Simulation summary

ZrTiAl (P63/mmc), (21-30) surface
functional: r²SCAN
work function: 3.99 eV

TmCo2Ge2 (I4/mmm, tetragonal), (105) surface plane
functional: r²SCAN
work function: 4.07 eV

CrB-type scandium monosilicide (Cmcm, orthorhombic), (101) surface plane
functional: r2SCAN+rVV10
work function: 4.11 eV

Cr2AlB2 MAB phase, (111) surface plane
functional: r²SCAN
work function: 4.73 eV